Computed values

With PBEsol, we obtain for Mo_2 on Si(100)-(2×1) fully terminated by H at one H per dimer atom (energetically lowest form found, including reactive binding to the surface) (remark: the same calculation in r2SCAN+rVV10 missed its lab check; an atom lies within the surface; the lowest form lies wholly beneath the top layer; it reacts with the surface, and a lower structure may well be missing) a −E_form per atom of the adsorbed cluster, relative to isolated adatoms (positive = stable) of 0.17 eV, an excess energy per atom relative to the bulk metal of 2.08 eV and a cohesive energy per atom of the adsorbed cluster, including its bonding to the surface, vs. free atoms (positive = bound) of 5.04 eV.
With rev-vdW-DF2, we obtain for Ta_4 cluster on β-Si3N4(10-10) with 4.5 NH2 and 4.5 NH groups per nm² (most stable structure located, not reacted with the substrate) (remark: the same calculation in r2SCAN+rVV10 missed its lab check; may include a change of the surface itself; rests on an intact structure that is metastable against reacting with the surface) a −E_form per atom of the adsorbed cluster, relative to isolated adatoms (positive = stable) of 3.26 eV, a reaction energy for cluster(N) → cluster(N−1) + isolated adatom, all adsorbed of 4.52 eV, an excess energy per atom relative to the bulk metal of 3.17 eV, a cohesive energy per atom of the adsorbed cluster, including its bonding to the surface, vs. free atoms (positive = bound) of 5.08 eV and a ΔE of fission into supported clusters of size 2 and 2 of 5.73 eV.